Computed values

Crystal  Case  Method  Remark  Result
the reaction NiI2* → NiI* + I* on Ni/Si-terminated NiSi(111)  -  optB88-vdW//rev-vdW-DF2  this method puts whole depositions too far uphill  reaction energy for separately adsorbed reactants and products -0.55 eV
the reaction AlH2F* → AlHF* + H* on W(110)  -  RPBE//rev-vdW-DF2  this method puts whole depositions too far uphill  reaction energy for separately adsorbed reactants and products -0.17 eV
amorphous Al2O3 with 7.2 OH/nm²  reaction [C4H9O3P]H* + Mo(NtBu)2(NMe2)2 → [C4H9O3P]Mo(NtBu)2(NMe2)* + HNMe2 (Mo(NtBu)2(NMe2)2 = bis(tert-butylimido)bis(dimethylamido)molybdenum) at a full inhibitor layer of butylphosphonic acid (bound by BuPO3H2 + OH* → PC4H10O3* + H2O; 5.4 per nm²), less one molecule per cell,, slab cell with a surface area of 1.11 nm²  optB88-vdW//r2SCAN+rVV10  not checked against measurements; a chelated product may be lower; one patch of a glass that a learned potential made; the reference layer relaxed to a lower form; the slab has a lower form  E(adsorbed products) − E(separated reactants) -1.88 eV; ΔEr for non-interacting reactants going to non-interacting products -1.53 eV
surface reaction MoH* + H* = Mo* + H2* on the (110) facet of Mo  -  optB88-vdW//rev-vdW-DF2  this method puts whole depositions too far uphill  reaction energy for separately adsorbed reactants and products 0.81 eV
formation of MoO2N* and HBr* from MoO2NBr* and H* on the (001) facet of β-Mo2N terminated by both molybdenum and nitrogen  -  r2SCAN+rVV10//rev-vdW-DF2  this method puts whole depositions too far uphill  reaction energy for separately adsorbed reactants and products 2.04 eV
ruthenium (0001) with 100% of its fcc hollows filled by adsorbed H  reaction MoO2Cl2 → MoO2Cl* + Cl*, slab cell with a surface area of 1.01 nm²  rev-vdW-DF2//r2SCAN+rVV10  not checked against measurements  reaction energy to the adsorbed products relative to the separated reactants (annealed surface) -0.13 eV
clean TiN (100) facet  reaction SiMe2(nBu)(NMe2) → C8H20NSi* + H* (by C-H scission, on the surface's metal atoms; SiMe2(nBu)(NMe2) = butyl(dimethylamino)dimethylsilane), slab cell with a surface area of 1.16 nm²  RPBE//r2SCAN+rVV10  not checked against measurements  E(adsorbed products) − E(separated reactants) 1.53 eV
cleavage of hydrogen from surface-bound AlH3I, with AlH2I and H both staying adsorbed, on Al3Ti(110) terminated by aluminum  -  rev-vdW-DF2  this method puts whole depositions too far uphill  reaction energy for separately adsorbed reactants and products -0.10 eV
step in which adsorbed HCOOH and adsorbed Cl react to give adsorbed HCOO and adsorbed HCl on Rh(111)  -  r2SCAN+rVV10//rev-vdW-DF2  not checked against measurements; the slab's lower magnetic state isn't used  reaction energy for separately adsorbed reactants and products 0.95 eV
reaction Ir(MeCp)(cod)* + O* → Ir(cyclo[C(CH2)CHCHCHCH])(cod)* + OH* on Ir(211)  cod: 1,5-cyclooctadiene  optB88-vdW//rev-vdW-DF2  this method puts whole depositions too far uphill  reaction energy for separately adsorbed reactants and products -0.62 eV
elementary step cyclo[CH(SiCl)CHCHCHCH]_ads → Cp_ads + SiCl_ads at the cobalt/silicon-terminated CoSi(100) surface  -  RPBE//rev-vdW-DF2  not checked against measurements  reaction energy for separately adsorbed reactants and products 0.18 eV
Langmuir–Hinshelwood reaction between Ti(CH3)2* and H* giving Ti(CH3)* and CH4* on Si-terminated TiSi(210) (axis convention b < c < a)  -  RPBE//rev-vdW-DF2  this method puts whole depositions too far uphill  reaction energy for separately adsorbed reactants and products 0.17 eV
amorphous SiO2 with 4.1 OH/nm²  reaction [C4H7O2]* + HfCp(NMe2)3 → NMe2* + [C4H7O2]Hf(C5H5)(NMe2)2 (HfCp(NMe2)3 = (cyclopentadienyl)tris(dimethylamido)hafnium) at a full inhibitor layer of butanoic acid (bound by nPrCOOH + OH* → C4H7O2* + H2O; 3.4 per nm²), slab cell with a surface area of 1.45 nm²  rev-vdW-DF2//r2SCAN+rVV10  not checked against measurements; one patch of a glass that a learned potential made; the slab has a lower form  E(adsorbed products) − E(separated reactants) -1.09 eV; ΔEr for non-interacting reactants going to non-interacting products -0.43 eV
AlN(0001) fully covered by NH2 and NH3 in a 3:1 ratio, one per top Al site  reaction N-H* + Hf(NMe2)4 → N-Hf(NMe2)3* + HNMe2 (Hf(NMe2)4 = tetrakis(dimethylamido)hafnium), slab cell with a surface area of 1.00 nm²  optB88-vdW//r2SCAN+rVV10  not checked against measurements; includes a surface proton's move; the polar slab has an unscreened field  ΔEr for non-interacting reactants going to non-interacting products -1.22 eV
surface reaction CH2C(O)CHNCH2O_ads → CH2C(O)CHNCHO_ads + H_ads on single-crystal Cu(111)  -  RPBE//rev-vdW-DF2  not checked against measurements  reaction energy for separately adsorbed reactants and products 0.18 eV
OH- and NH-terminated β-Si3N4(0001) (6.0 OH/nm², 6.0 NH/nm²)  reaction N-H* + Ru(EtCp)(NC4H4) → N-Ru(EtCp)* + pyrrole (Ru(EtCp)(NC4H4) = (ethylcyclopentadienyl)(pyrrolyl)ruthenium), slab cell with a surface area of 1.50 nm²  r2SCAN+rVV10  not checked against measurements; other bonds change too; the slab has a lower form  E(adsorbed products) − E(separated reactants) 0.32 eV; ΔEr for non-interacting reactants going to non-interacting products 1.10 eV; energy cost of desorbing the volatile by-product 0.78 eV